First-principles data

[r2SCAN+D3(BJ)] Sb2Te3 (R-3m), -1.5% biaxial strain in the (10-10) plane: average DOS within approximately ±0.2 eV of the Fermi level = 0.311 states/eV per atom, energy relative to the unstrained structure = 1.412 meV/atom, average in-plane stress (σ_xx + σ_yy)/2 (tensile > 0) = -0.494 GPa
[LAK] hexagonal Pt1 Si1 (P63/mmc, hexagonal), cell parameters taken from PtGe: average DOS within approximately ±0.2 eV of the Fermi level = 0.363 states/eV per atom, average electron speed at the Fermi level = 8.974 10⁵ m/s
[LDA] SrAuBi (P4/nmm): average DOS within approximately ±0.2 eV of the Fermi level = 0.208 states/eV per atom
[OFR2] tetragonal Cu1 Fe2 Ni3 (P4/mmm, tetragonal): average DOS within approximately ±0.2 eV of the Fermi level = 0.673 states/eV per atom, spin polarization near E_F = -47.79 %, maximum spin magnetic moment on a single atom = 2.637 μ_B
[MS1] hexagonal Ga1 N1 Ti2 (P63/mmc, hexagonal), [1-100] axis strained uniaxially by +0.8%: average DOS within approximately ±0.2 eV of the Fermi level = 0.395 states/eV per atom
[PBEsol] tetragonal Au3 Ba1 Ga1 (I4mm, tetragonal): average DOS within approximately ±0.2 eV of the Fermi level = 0.459 states/eV per atom
[HSE06] monoclinic Cu4 Pd1 Sn1 (C2, monoclinic): average DOS within approximately ±0.2 eV of the Fermi level = 0.204 states/eV per atom
[r²SCAN] tetragonal Cr1 Ni6 Sn1 (P4/mmm, tetragonal): average DOS within approximately ±0.2 eV of the Fermi level = 0.993 states/eV per atom, spin polarization near E_F = 48.53 %, maximum spin magnetic moment on a single atom = 2.599 μ_B